r2SCAN meta-GGA run on Hf3S4Se2, P-for-S substitution (PS) (site 3 of 4) in a sheet, 1 of 12 replaced finished: work function = 6.42 eV
r²SCAN+D4 run on cadmium(II) chloride (R-3m), 2D slab, 2-layer-thick film finished: electron affinity = 3.90 eV
DFT (PBE) run on Mo2W2Nb (C2/m) finished: lattice constant a = 13.21 Å, lattice constant b = 4.515 Å, lattice constant c = 2.767 Å, density = 13.26 g/cm³, mean distance to the nearest neighbour = 2.740 Å, β of the conventional cell = 98.12 °
PBE0+D4 run on In2BAlN4(100) surface (I-4), 11.4 Å slab finished: calculated smallest direct gap = 1.669 eV
PET-OMat-S (machine-learned potential) run on Cs2BrCl (P4/mmm) finished: energy of mixing from CsCl and CsBr in the Pm-3m structure = 6.793 meV/atom
MACE-MPA-0 (machine-learned potential) run on S-phase Al2CuMg, Au-for-Cu substitution (AuCu), 1 of 8 replaced finished: substitution energy = -0.64 eV
PBE+D3(BJ) run on WSSe (P-3m1), sheet, 3 layers (remark: doubtful) finished: electron affinity = 3.56 eV
LAK run on ZnCd3S2Se2 (P3m1), Ag-for-Zn substitution (AgZn), 1 of 4 replaced (remark: doubtful: it includes the strain energy of another functional's geometry) finished: substitution energy = 2.08 eV
PET-OMat-S+D3(BJ) (machine-learned potential) run on Ga3InSe3S (P3m1), P-for-Se substitution (PSe) (site 1 of 3), 1 of 12 replaced finished: substitution energy = 1.35 eV
WC run on C16 CuAl2 finished: density of states within about 0.2 eV of the Fermi level = 0.338 states/eV per atom
DFT (PBE) run on TiWO4 (Cmmm) (remark: doubtful: the average over energy may be far from the value at the Fermi level itself, and can even change the other way) finished: density of states within about 0.4 eV of the Fermi level = 0.542 states/eV per atom
revPBE run on lead sulphide (P6_3mc) finished: calculated band gap = 0.67 eV; vs experiment: PbS (Fm-3m): band gap 0.42 eV (300 K)